DFT results

Compound, Space group, Theory, "E_mix (ref. SnO2 and HfO2, both Pbcn) [meV/atom]"
Hf3SnO8, "P2, No. 3", HSE06, 9.751